First-principles data

In4GaP4As (space group I-4m2), (100) surface, 8.2 Å film by r²SCAN → calculated E_g 1.39 eV